Ca₄ZrPd₅ [P4/mmm, no. 123] / mBEEF (remark: doubtful: it includes the strain energy of another functional's geometry) / formation energy from the elements -0.72 eV/atom
BaPtGa2 [R-3m], (11-20) surface, 4.3 Å film / HISS+SOC / vacuum work function 2.75 eV
Zr₄InSiC₂ [P-6m2, no. 187], (11-20) face, 6.6 Å slab / r2SCAN+D3(BJ) / D(E) averaged from about 0.2 eV below to about 0.2 eV above E_F 0.610 states/eV per atom
Ca₂AsH [P4/nmm, no. 129], (001) face, 8.1 Å slab / hybrid DFT (HSE06) / electron affinity 1.33 eV